Simulation summary

Calculations on LiO₄SiY in P2₁/c with HSE06 yield a calculated band gap of 6.99 eV.